Simulation summary

At the HSE06@PBE level, CsKTe (F-43m) shows a theoretical band gap of 2.67 eV.

At the PBE+D4 level, a sheet of Sb2S3 shows a theoretical band gap of 0.76 eV.

According to DFT (PBEsol), Ti3Zn (Pm-3m) has a theoretical band gap of 0.00 eV.

According to rev-vdW-DF2, ScGaN2 (R-3m) has a theoretical band gap of 1.49 eV.